{"formula": "MnFe₄Pd₂Ni", "sg": "P4/mmm", "xc": "r²SCAN", "magnetic moment [μB/atom]": 2.1}
{"formula": "Ba₄In₂O", "sg": "I4₁/amd", "case": "Zn_In defect, site fraction 1/8", "xc": "r²SCAN", "DOS within ~0.4 eV of E_F [states/eV per atom]": 0.428}
{"formula": "Sr₃Ta₄O₁₂", "sg": "Im3̄", "case": "neutral Nᵢ defect, vs. pure elements, 38 atoms/cell", "xc": "r²SCAN", "remark": "doubtful", "defect formation enthalpy ΔH_f [eV]": 1.5}
{"formula": "Hf₂NbGe", "sg": "P4/mmm", "case": "(110) surface plane, 9.8 Å slab", "xc": "vdW-DF3-opt2", "DOS within ~0.2 eV of E_F [states/eV per atom]": 0.893}
{"formula": "BaScSi", "sg": "P4/nmm", "case": "(100) surface plane, 9.5 Å slab", "xc": "r²SCAN", "DOS within ~0.2 eV of E_F [states/eV per atom]": 1.179}
{"formula": "Pt₃Pd₃Ge₂Si", "sg": "P3", "case": "neutral V_Ge defect (3-fold site), 27-atom simulation cell", "xc": "r²SCAN", "DOS within ~0.4 eV of E_F [states/eV per atom]": 0.339}
{"formula": "WCr₂PtN", "sg": "P4/mmm", "xc": "PBEsol+DMFT", "largest long-lived d-shell local moment in the paramagnetic state [Bohr magnetons]": 1.405, "largest instantaneous d-shell magnetic moment [Bohr magnetons]": 2.453}
{"formula": "BaPbHf₂O₆", "sg": "Pmm2", "case": "N_O defect (site 4 of 4), 16.7% N-doped", "xc": "LAK", "net spin magnetic moment per cell [Bohr magnetons]": 1, "max. atomic spin moment m_s [Bohr magnetons]": 0.590}